Simulation summary

Crystal  Symmetry  System  Theory  Remark  Result  expt.
B2 PdCu  -  Cu-site Hf, 6.25% Hf  PBEsol  doubtful: the average over energy may be far from the value at the Fermi level itself, and can even change the other way  density of states within about 0.4 eV of the Fermi energy 0.521 states/eV per atom  -
Ag2Se (010)  Pnma  4.8 Å film  HISS+SOC  -  E_vac − E_CBM 3.24 eV  -
HfTaS2Se2  P3m1  S-site Cl (next to 3 Hf), 1 in 8  HSE06+D3(BJ)  doubtful: it includes the strain energy of another functional's geometry  substitution energy 0.30 eV  -
Ga2S3  I41md  Zn substituting for Ga, 1 in 16  r²SCAN+D3(BJ)-ATM  -  substitution energy 1.41 eV  -
Ca6Pd5Ag (010)  Cmmm  14.9 Å film  r²SCAN+SOC  -  WF 2.84 eV  -
RuSn2  I4/mcm  Sn-site Ca, 1 in 16  r²SCAN  -  density of states within about 0.4 eV of the Fermi energy 0.612 states/eV per atom  -
Zr3Al2  P42/mnm  (100) surface, 7.6 Å film  PET-OMat-S (machine-learned potential)  -  surface formation energy 1.77 J/m2  -
Hf4Ti2SiGe3  Cm  -  HSE06  -  E_f -0.68 eV/atom  -
AlB4P3Sb2  R3m  -  HSE06  -  median of the energy distribution of optical transitions 5.692 eV  -
Pd13Pt2Au18  C2  far pair  r²SCAN  -  density of states within about 0.4 eV of the Fermi energy 0.682 states/eV per atom  -
ZrSiO4  I41/amd  Si-site C, 1 in 6  TM  doubtful: it includes the strain energy of another functional's geometry  substitution energy 5.95 eV  -
Pd2CuIn (100)  I4/mmm  6.1 Å film  optB88-vdW  -  computed energy gap 0.00 eV  -
PtNiZn3 (001)  C2/c  8.6 Å film  LDA  -  density of states within about 0.2 eV of the Fermi energy 0.399 states/eV per atom  -
Ca3MnNiO6  R-3c  -  r²SCAN  not the ground state  unit-cell parameter a 9.104 angstrom; c-axis length 10.49 angstrom  a = 9.096, c = 10.567 Å (K4CdCl6 type)
ordered SnAs0.8P0.2  I4/mmm  -  PBEsol  -  volume per atom 22.9 Å³/atom  -
GaSi3C3N  Pm  -  LDA  -  computed maximum bandgap in the neighbourhood of the Fermi energy 2.610 eV; computed HOMO-LUMO gap 2.610 eV  -